Simulation summary

compound & system & functional & remark & average Cl–Si ICOHP of added Cl bonded to 1 Si [eV] & ⟨ICOBI⟩(Cl–Si), added Cl, CN_Si = 1 \\
\hline
α-cristobalite SiO2(101) bearing 4.9 single silanols per nm², after substitution of 3.7 OH per nm² by Cl & periodic surface cell, 1.63 nm² in area & r2SCAN+rVV10 & from a provisional projection & -8.18 & 0.90 \\